DFT results

vacuum-separated ZrO$_2$ (001) slab containing 3 cation planes and constructed from the non-centrosymmetric orthorhombic structure (space group Pca2_1), polar axis c, with 1 × (F⁻ added on the positive face and O replaced by F on the negative face) per 27 Å² cell by r2SCAN+rVV10 (remark: not checked against measurements) -> mean M–(μ_2-F) bond distance on the face with positive bound charge 2.24 Å, mean Bader charge q$_B$ of μ_2-F at the surface on the positive side of the polarization -0.79 e, mean M–(μ_2-O) bond distance on the face with positive bound charge 2.02 Å, mean Bader charge q$_B$ of μ_2-O at the surface on the positive side of the polarization -1.29 e, mean M–(μ_3-O) bond distance on the face with positive bound charge 2.14 Å, mean Bader charge q$_B$ of μ_3-O at the surface on the positive side of the polarization -1.26 e
free-standing wz-ZnO(11$\bar{2}$0) (bulk space group P6_3mc, thickness of 10 cation layers), with 1 × (O replaced by 2 F) on each face per 29 Å² cell by r2SCAN+rVV10 (remark: not checked against measurements) -> average bond length of 2-fold coordinated surface F 1.97 Å, mean QTAIM charge of surface F with 2 nearest-neighbour cations -0.76 e, average bond length of 3-fold coordinated surface O 1.88 Å, mean QTAIM charge of surface O with 3 nearest-neighbour cations -1.22 e